{"compound": "Nb2MoAu2", "space_group": "I4/mmm, no. 139", "method": "optB86b-vdW", "ΔEf [eV atom⁻¹]": -0.17}